Computed values

compound  space group  functional  remark  net magnetic moment μ [μB/atom]
Ag4O3  No. 141  DFT-r2SCAN  the magnetic order is undecided  0.00
Mg15Cd  No. 187  DFT-r2SCAN  -  0.00